Calculated properties

compound, symmetry, system, method, result
ordered Ni3Ge0.5Si0.5, P4/mmm, +1% biaxial strain in the (001) plane, PBEsol, E(ε) − E(0) 1.987 meV atom⁻¹; mean in-plane stress (negative in compression) 3.017 GPa
ordered Sc0.5Al0.5N, P-3m1, +5.4% shear strain between [1-100] and [0001], PBEsol, E(ε) − E(0) 14.52 meV atom⁻¹; shear stress component 8.800 GPa
NbW2CN2, P-6m2, +2.4% uniaxial strain along [0001], PET-OMAD-S (machine-learned potential), E(ε) − E(0) 10.54 meV atom⁻¹; axial stress under uniaxial loading (tensile positive) 13.41 GPa
ordered Ba0.5Sr0.5O, R-3m, -2.4% biaxial strain in the (11-20) plane, PBEsol, E(ε) − E(0) 11.49 meV atom⁻¹; mean in-plane stress (negative in compression) -4.070 GPa
ordered W0.5Mo0.5, Cmmm, +2.4% biaxial strain in the (100) plane, EAM (force field), E(ε) − E(0) 29.69 meV atom⁻¹; mean in-plane stress (negative in compression) 12.11 GPa
zinc-blende gallium antimonide, -, "+2% biaxial strain in the (001) plane, other dimensions held", PBE, E(ε) − E(0) 6.871 meV atom⁻¹; mean in-plane stress (negative in compression) 1.869 GPa
ordered W0.5Mo0.5Se2, Pmmn, -1.5% uniaxial strain along [001], PBE+D3(BJ), E(ε) − E(0) 2.633 meV atom⁻¹; axial stress under uniaxial loading (tensile positive) -2.873 GPa
ordered Mo5Ge1.5Si1.5, Fmm2, "-3.6% uniaxial strain along [100], other dimensions held", PET-OMat-S (machine-learned potential), E(ε) − E(0) 24.43 meV atom⁻¹; axial stress under uniaxial loading (tensile positive) -15.09 GPa
B2NP, R3m, -0.75% biaxial strain in the (0001) plane, GFN1-xTB (tight binding), E(ε) − E(0) 1.512 meV atom⁻¹; mean in-plane stress (negative in compression) -3.651 GPa
CoNi3Pd2, Amm2, "-3.6% biaxial strain in the (001) plane, other dimensions held", PET-OMat-S (machine-learned potential), E(ε) − E(0) 43.41 meV atom⁻¹; mean in-plane stress (negative in compression) -17.00 GPa
In3Ga4As3Sb4, R3m, "+3% uniaxial strain along [0001], other dimensions held", PBE, E(ε) − E(0) 7.443 meV atom⁻¹; axial stress under uniaxial loading (tensile positive) 2.598 GPa
ordered GeS0.5Se0.25Te0.25, Pm, -1% biaxial strain in the (001) plane, LDA, E(ε) − E(0) 1.720 meV atom⁻¹; mean in-plane stress (negative in compression) -1.163 GPa
Cu2O (cuprous oxide), Pn-3m, -1.2% biaxial strain in the (111) plane, rigid-ion Morse (force field), E(ε) − E(0) 1.018 meV atom⁻¹; mean in-plane stress (negative in compression) -0.989 GPa
tiemannite (mercury selenide), -, "+1.5% biaxial strain in the (001) plane, other dimensions held", Stillinger-Weber (force field), E(ε) − E(0) 4.344 meV atom⁻¹; mean in-plane stress (negative in compression) 1.604 GPa
Cs2LaO8Ta2, P4/mmm, +0.8% uniaxial strain along [100], MACE-MPA-0 (machine-learned potential), E(ε) − E(0) 0.550 meV atom⁻¹; axial stress under uniaxial loading (tensile positive) 1.223 GPa
ordered Cd0.5Zn0.5O, Cm, -1% biaxial strain in the (001) plane, PET-MAD-S 1.6 (machine-learned potential), E(ε) − E(0) 0.617 meV atom⁻¹; mean in-plane stress (negative in compression) -0.716 GPa